r2SCAN+rVV10 run on Hf3S5Te [P3m1] finished: DOS within ~0.2 eV of E_F = 0.191 states/eV per atom
SOGGA run on IrCo4Ni3 [C2/m] finished: DOS within ~0.2 eV of E_F = 1.189 states/eV per atom, spin polarisation near the Fermi level = -60.18 %, largest on-site spin moment = 1.788 μ_B
AM05 run on Hf2BiAs [R-3m] finished: DOS within ~0.2 eV of E_F = 0.413 states/eV per atom, average Fermi velocity = 4.121 10⁵ m/s, Hill-averaged shear modulus G_H = 47.58 GPa, Hill-averaged Young's modulus = 124.9 GPa, elastic stiffness coefficient c11 = 164.8 GPa, elastic stiffness coefficient c12 = 72.16 GPa
HISS run on Ni8Al [I4/mmm] finished: DOS within ~0.2 eV of E_F = 0.188 states/eV per atom, spin polarisation near the Fermi level = 9.26 %, largest on-site spin moment = 0.780 μ_B
r2SCAN-L run on FeIr4Cd3 [P4/mmm] finished: DOS within ~0.2 eV of E_F = 0.725 states/eV per atom, spin polarisation near the Fermi level = 4.89 %, largest on-site spin moment = 3.221 μ_B
GGA-PBEsol run on Zr2Te [Cmcm], -3% biaxial strain in the (010) plane finished: DOS within ~0.2 eV of E_F = 0.686 states/eV per atom, strain energy = 23.15 meV per atom, average of the two in-plane principal stresses (tension taken as positive) = -6.058 GPa
r²SCAN run on TaCd [Cmme] finished: DOS within ~0.2 eV of E_F = 0.448 states/eV per atom, average Fermi velocity = 5.515 10⁵ m/s
optB88-vdW run on CoPtNi2Si4 [I4mm], +2.4% (001) biaxial strain, out-of-plane dimension fixed finished: DOS within ~0.2 eV of E_F = 0.426 states/eV per atom